{"formula": "MgSb4Se7", "sg": "C2/m", "case": "electrons", "xc": "r2SCAN with spin–orbit coupling", "remark": "The undoped crystal's own electrons and holes change the coefficient by 10 μV/K or more up to 10¹⁸ per cm³ at 600 K and up to 10¹⁹ at 900 K, and the second set's often at heavier doping and lower temperature too. Those values hang on the gap, and on giving electrons and holes the same relaxation time. r2SCAN usually makes a gap too narrow. HSE06 gives these bands a gap of 0.57 eV", "peak relaxation-time-normalized power factor at 600 K [×10¹⁰ W/(m K² s)]": 16}
{"formula": "orthorhombic SrPdPtAl5 intermetallic", "sg": "#44", "xc": "r2SCAN meta-GGA", "η_Q(Pd)": 0.08}
{"formula": "monoclinic Y4RhBr5 (yttrium rhodium bromide)", "sg": "#12", "xc": "r2SCAN+rVV10", "energy above the hull (EAH) [meV atom⁻¹]": 15, "cohesive energy [eV atom⁻¹]": 4.70, "electronic DOS g(E_F) [per eV per atom]": 0.17, "γ_band [mJ/(mol K²)]": 4.0, "volumetric mass density [g/cc]": 4.86}
{"formula": "monoclinic AuRhTe4 (gold rhodium telluride)", "sg": "#12", "case": "recoil-free γ-ray resonance absorption by gold-197", "xc": "r2SCAN+rVV10", "Au quadrupole splitting [mm/s]": -2.59, "EFG tensor eigenvalue V_zz for Au [×10²¹ V/m²]": -24.4, "η_Q(Au)": 0.06}
{"formula": "tetragonal scheelite BVO", "sg": "#88", "case": "molybdenum-on-vanadium substitution (Mo_V), under the most favorable growth conditions for the defect", "xc": "r2SCAN with HSE06 band edges", "remark": "further charges may be stable", "formation energy at the VBM for charge state +1 [eV]": -2.39}
{"formula": "tetragonal Zr2Au intermetallic", "sg": "#139", "case": "neutral zirconium vacancy defect (VZr), Zr-rich", "xc": "r2SCAN meta-GGA", "remark": "ends as Au on Zr's site beside a vacancy of Au", "E_form [eV]": 2.36}
{"formula": "orthorhombic CsAuPaS3 (cesium gold protactinium sulfide)", "sg": "#63", "xc": "r2SCAN+rVV10", "Au NQCC (absolute value) [MHz]": 256, "highest Au NQR frequency [MHz]": 129}
{"formula": "palladium silicide (0001) covered by gold(111)", "xc": "r2SCAN+rVV10", "separation work [J/m^2]": 2.40, "adhesion energy W_ad (capped at twice the metal's surface energy) [J/m^2]": 2.10, "contact angle θ [degrees]": 0}
{"formula": "tetragonal germanium dioxide (100) covered by cubic lead sulfide (100)", "xc": "r2SCAN+rVV10 with HSE06 band edges", "remark": "this method missed its lab check", "conduction band offset E_c(film) − E_c(substrate) [eV]": 0.59}
{"formula": "tetragonal TiNbCuAu intermetallic", "sg": "#99", "xc": "r2SCAN meta-GGA", "EFG tensor eigenvalue V_zz for Au [×10²¹ V/m²]": -15.5, "η_Q(Au)": 0.00, "Au NQCC (absolute value) [MHz]": 205, "highest Au NQR frequency [MHz]": 103}
{"formula": "tetragonal Ni12CuSn3 intermetallic", "sg": "#123", "xc": "r2SCAN with spin–orbit coupling", "MAE/V [MJ/m³]": 0.054, "magnetocrystalline energy [meV per magnetic atom]": 0.013}
{"formula": "potassium tantalate/La0.5Y0.5Sc0.5Lu0.5O3 on La0.5Y0.5Sc0.5Lu0.5O3(001)", "xc": "a dielectric-dependent hybrid with spin–orbit coupling", "valence band offset E_v(first layer) − E_v(second layer) [eV]": 0.042}
{"formula": "monoclinic Cs2GeSe4", "sg": "#12", "xc": "r2SCAN with spin–orbit coupling", "intrinsic Seebeck coefficient along the direction of highest electrical conductivity at 900 K [μV/K]": 341, "undoped Seebeck coefficient along the third-best conducting direction at 900 K [μV/K]": -489}
{"formula": "Cu2ZnSnS4", "sg": "P-42c", "xc": "HSE06 with spin–orbit coupling", "carrier concentration n = p in the undoped material at 600 K [cm^-3]": 1.2e+14}
{"formula": "θ-aluminum oxide", "sg": "#12", "case": "vacancy-hafnium pair (VO–HfAl)", "xc": "HSE06 hybrid DFT", "remark": "Hf_Al–v_O(+3) is lower with its parts further apart", "binding energy E_b (E_F at the VBM, positive means attraction) [eV]": -1.27}
{"formula": "BaAuSn2As", "sg": "Cmcm", "case": "197Au Mössbauer spectrum", "xc": "r2SCAN+rVV10", "Au quadrupole splitting [mm/s]": 1.69, "EFG tensor eigenvalue V_zz for Au [×10²¹ V/m²]": 15.0, "η_Q(Au)": 0.61}
{"formula": "double perovskite Ba2YSbO6", "case": "antimony vacancy defect (VSb)", "xc": "HSE06 hybrid DFT", "trap level E_t − E_v (3+/2+) [eV]": 1.14, "trap depth E_c − E_t (3+/2+) [eV]": 4.58}
{"formula": "tetragonal AgZn2MnSe4 (silver zinc manganese selenide)", "sg": "#121", "xc": "r2SCAN meta-GGA", "u_rms of Ag along c at 298 K [Å]": 0.138, "r.m.s. amplitude of thermal vibration of Ag transverse to the c-axis at T = 298 K [Å]": 0.177, "u_rms of Zn along c at 298 K [Å]": 0.134, "r.m.s. amplitude of thermal vibration of Zn transverse to the c-axis at T = 298 K [Å]": 0.139, "u_rms of Mn along c at 298 K [Å]": 0.109, "r.m.s. amplitude of thermal vibration of Mn transverse to the c-axis at T = 298 K [Å]": 0.139}
{"formula": "P4/nmm BiOF(001) on P-4m2 AlInAs2(001) [zincblende (100)]", "xc": "r2SCAN+rVV10 with HSE06 band edges", "remark": "this method missed its lab check", "conduction band offset E_c(film) − E_c(substrate) [eV]": -0.57}
{"formula": "SrNiTeO6", "sg": "P312", "case": "holes", "xc": "HSE06 with spin–orbit coupling", "remark": "The holes are so heavy that they may hop rather than move in bands, which the calculation assumes", "Seebeck coefficient α for a doping density of 1e+18/cm³ at 900 K [μV/K]": 887, "Seebeck coefficient α for a doping density of 1e+19/cm³ at 900 K [μV/K]": 689, "Seebeck coefficient α for a doping density of 1e+20/cm³ at 900 K [μV/K]": 491, "Seebeck coefficient α for a doping density of 1e+21/cm³ at 900 K [μV/K]": 292}
{"formula": "CoPdCu", "sg": "P4/nmm", "xc": "r2SCAN with spin–orbit coupling", "MAE/V [MJ/m³]": 0.92, "magnetocrystalline energy [meV per magnetic atom]": 0.22, "magnetocrystalline anisotropy field μ₀H_A [T]": 3.5, "magnetic hardness parameter √(K/(μ₀M_s²))": 1.63, "theoretical (BH)_max [kJ/m³]": 86}
{"formula": "trigonal Mg2PtAl6 intermetallic", "sg": "#164", "xc": "r2SCAN meta-GGA", "EFG tensor eigenvalue V_zz for Pt [×10²¹ V/m²]": -13.1, "η_Q(Pt)": 0.00}
{"formula": "Ba8MgAu2", "sg": "C2/m", "xc": "r2SCAN meta-GGA", "EFG tensor eigenvalue V_zz for Au [×10²¹ V/m²]": -18.8, "η_Q(Au)": 0.07}
{"formula": "tetragonal Sr3GeO5", "sg": "#130", "case": "antimony-on-germanium substitution (SbGe), under the most favorable growth conditions for the defect", "xc": "r2SCAN with HSE06 band edges", "defect formation energy at mid-gap [eV]": 1.66}
{"formula": "rhombohedral La4PtAgAu2 intermetallic", "sg": "#166", "xc": "r2SCAN meta-GGA", "Au NQCC (absolute value) [MHz]": 47.0, "highest Au NQR frequency [MHz]": 23.5}
{"formula": "tetragonal AlInP2(112) [zincblende (110)]/cubic SiGe(110) interface, fit 2", "xc": "r2SCAN+rVV10", "dipole at the interface [eV]": -0.31}
{"formula": "clinopyroxene magnesium metagermanate", "case": "germanium on the magnesium site (GeMg), Wyck. 4e, frac. coords 0 0.09 0.25, defect's lowest-energy growth limit", "xc": "r2SCAN with HSE06 band edges", "remark": "further charges may be stable", "defect formation energy at mid-gap [eV]": 0.10}
{"formula": "triclinic C14H10N2NiO4S4", "sg": "#2", "xc": "r2SCAN+rVV10 shifted to the HSE06 gap", "photon energy at which the direct absorption coefficient reaches 10 μm⁻¹ [eV]": 2.83, "absorption coefficient at 589 nm from direct transitions [per μm]": 8.6}
{"formula": "Y8IrPd2", "sg": "C2/m", "case": "193Ir Mössbauer spectrum", "xc": "r2SCAN meta-GGA", "Ir quadrupole splitting [mm/s]": -1.48, "EFG tensor eigenvalue V_zz for Ir [×10²¹ V/m²]": -9.46, "η_Q(Ir)": 0.29}
{"formula": "monoclinic cobalt monogermanide (100)/hexagonal lanthanum(0001) interface", "xc": "r2SCAN+rVV10", "ideal work of separation (W_sep) [J/m^2]": 3.06, "minimum atom–atom distance between film and substrate [Å]": 2.66, "Φ(film) − Φ(substrate) [eV]": 1.41}
{"formula": "Sc2NiPt", "sg": "P4/mmm", "xc": "r2SCAN meta-GGA", "EFG tensor eigenvalue V_zz for Pt [×10²¹ V/m²]": -5.32, "η_Q(Pt)": 0.00}
{"formula": "Ti3GeO8", "sg": "C222", "case": "Ti on Ge's site, in the growth that favours it most", "xc": "r2SCAN with HSE06 band edges", "remark": "Its formation energy is below zero at every Fermi level, so either the crystal takes up this defect in bulk, or a competing phase that would limit it isn't listed", "formation energy at the VBM for charge state 0 [eV]": -0.39}